DFT results

FePt2Ni (space group C2/m, No. 12)
functional: PBEsol
incompressibility: 242 GPa

LaCrCl5F (space group I4mm, No. 107)
functional: PBEsol
highest zone-center phonon frequency of the computed cell: 449.2 cm⁻¹
maximum spin magnetic moment on a single atom: 2.470 μ_B

M'-YTaO4, Sn dopant on an Y site, sublattice concentration 1/4
functional: PBEsol
remark: doubtful
net magnetic moment of the simulation cell (spin only): 0.318 μ_B
maximum spin magnetic moment on a single atom: 0.071 μ_B

Ba4Ca3MgGe4 (space group Pm, No. 6)
functional: PBEsol
formation energy referenced to the Pnma phases of BaCaGe and BaMgGe: 5.257 meV per atom

Y5Si3 (space group P63/mcm), Hf substituting for Y (8-fold site), 1 in 20
functional: PBEsol
substitution energy E_sub: 0.3 eV

Mn4RhCo3(100) surface (space group I4/mmm, No. 139), 6.1-Å-thick slab
functional: r2SCAN+rVV10
average DOS within approximately ±0.2 eV of the Fermi level: 0.550 states/eV per atom
spin polarisation in the vicinity of the Fermi level: -3.72 %
maximum spin magnetic moment on a single atom: 3.808 μ_B

Sr3LaTaAl3O12 (space group Amm2)
functional: r2SCAN
length of lattice vector a: 3.884 Å
unit-cell parameter b: 10.85 Å
cell parameter along the c axis: 10.89 Å

HfMoSi4(110) surface (space group P4/mmm, No. 123), 4.5-Å-thick slab
functional: r2SCAN
workfunction: 4.1 eV